When the reaction Zn* + 2 F* + Si(CH3)3(OCH3)(g) → Zn vacancy + ZnF(OCH3)(g) + SiF(CH3)3(g) at a top Zn atom (originally bonded to 4 F and 1 O) on fluorinated wurtzite ZnO(10-10), with 11.9 F per nm² (1.34 nm² cell) is calculated with HSE06-D3(BJ)//r2SCAN+rVV10 (remark: r2SCAN+rVV10 missed its lab check on which materials etch; the surface is metastable, as it has a lower form), the ΔE_rxn per atom removed (overall reaction) is 2.45 eV.

We ran a collision-limit estimate on ωB97M(2)//PBE0-D3(BJ) on the gas-phase reaction Sb(CF3)3 → Sb(CF3)2 + CF3 (remark: not checked against measurements) and found that its log₁₀ of the upper-bound high-pressure-limit rate coefficient in s⁻¹ at 200 °C is -5.8, its log₁₀ of the upper-bound high-pressure-limit rate coefficient in s⁻¹ at 300 °C is -1.4 and its log₁₀ of the upper-bound high-pressure-limit rate coefficient in s⁻¹ at 400 °C is 1.8.

When Al-terminated Os2Al3-type Os2Al3(001) with a flat, clean surface (cut with its top layer 1.26 Å above the next (Os) layer, primitive surface cell) is calculated with r2SCAN + Boltzmann transport (remark: this method missed its lab check on pure metals), the fraction of drift momentum lost in surface scattering, 1 - p (0 if specular) is 0.006, the surface-scattering contribution to the resistivity–thickness product per surface, thick-film limit is 0.07 μΩ cm nm, the fraction of drift momentum lost in electron scattering, 1 - p, before relaxation (0 if specular) is 0.002 and the excess resistivity × film thickness per surface, thick-film limit, assuming completely diffuse surface scattering is 11.16 μΩ cm nm.

We ran HSE06 hybrid DFT on Ag on Hf's site in HfO2 (Pca21) and found that its ZPL (e⁻ capture at q = -2) is 3.10 eV, its lattice relaxation energy for electron capture by the -2 charge state is 1.09 eV, its mean phonon energy Eph for capture of an electron by the -2 charge state is 67 meV, its lower bound on the electron–phonon coupling strength (Huang–Rhys S) for electron capture at defect charge -2 is 16.1, its classical nonradiative multiphonon (NMP) barrier for electron capture in charge state -2 is 0.93 eV and its emission peak energy for radiative electron capture in charge state -2 is 2.01 eV.